{"compound": "monoclinic SnTi₂Pb₃O₉", "space_group": "#6", "system": "+2% biaxial strain in the (001) plane, other dimensions held", "method": "GGA-PBEsol", "hole mass (harmonic mean over directions) [m_e]": 0.636, "energy relative to the unstrained cell [meV/atom]": 8.496, "mean in-plane stress, positive in tension [GPa]": 5.359}
{"compound": "tetragonal TiPbO₃", "space_group": "#99", "method": "GLLB-SC", "hole mass (harmonic mean over directions) [m_e]": 0.606}
{"compound": "CuAu-ordered AlInAs2", "space_group": "P-4m2", "method": "rSCAN", "hole mass (harmonic mean over directions) [m_e]": 0.166}
{"compound": "cubic KBH₄", "space_group": "#216", "system": "+2% uniaxial strain along [110], other dimensions held", "method": "GGA-PBE", "hole mass (harmonic mean over directions) [m_e]": 1.686, "energy relative to the unstrained cell [meV/atom]": 0.149, "uniaxial stress, positive in tension [GPa]": 0.471}